Calculated properties

clean NiAl(110) with adsorbed CF4, non-dissociative adsorption, θ = 1.08 nm⁻²; r2SCAN+rVV10; minimum nonbonded F(ads)···Al(surf) distance: 3.49 Å; maximum change in C–F bond length upon adsorption: 0.002 Å